DFT results

formula  symmetry  theory  formation energy from the elements [eV atom⁻¹]
monoclinic Fe$_{4}$NiMgO$_{8}$  C2/m  r2SCAN+U  -1.85
tetragonal Ga$_{2}$Zn$_{2}$La  P4/nmm  r²SCAN  -0.57